DFT results

Task: estimate the HSE12s result for the (010) surface of Hf4NbC2N3 (Cm) (4.5 Å film) (remark: doubtful: it includes the strain energy of another functional's geometry).
Answer: surface energy 1.81 J/m^2

Task: estimate the SevenNet-0 (machine-learned potential) result for neutral V_{Si} (site 4 of 4) in monoclinic Co₅Ni₃Si₄ (Pm) (24-site supercell, all Δμ = 0 relative to the elemental phases).
Answer: formation energy 3.00 eV

Task: estimate the MACE-MPA-0 (machine-learned potential) result for Se_{P} in rhombohedral Rh₄SiP (R3̄m) (1 of 4 replaced).
Answer: ΔE_sub 2.23 eV

Task: estimate the HSE06 result for the (010) surface of HgZn2Te3 (Imm2) (13.2 Å film).
Answer: ionization energy 5.46 eV

Q: What does HSE06 give for the (110) surface of LiTlSe2 (I-42d) (10.5 Å film)?
A: The CBM depth below vacuum is 4.43 eV.

Task: estimate the PBEsol result for hexagonal Zr₄AuGaN₂ (P6̄m2).
Answer: average DOS within approximately ±0.2 eV of the Fermi level 0.504 states/eV per atom, shear modulus (VRH average) 72.20 GPa, polycrystalline Young's modulus (Hill) 188.9 GPa, elastic stiffness c11 261.5 GPa, elastic stiffness c12 110.8 GPa and elastic stiffness c13 114.9 GPa

Q: What does MS0 give for a monoclinic Au₆AgIn₃(001) slab (P2₁/m) (film 10.1 angstroms in thickness)?
A: The average DOS within approximately ±0.2 eV of the Fermi level is 0.307 states/eV per atom.

Q: What does r2SCAN+rVV10 give for CaScSe2 (P4/nmm)?
A: The average DOS within approximately ±0.2 eV of the Fermi level is 0.343 states/eV per atom.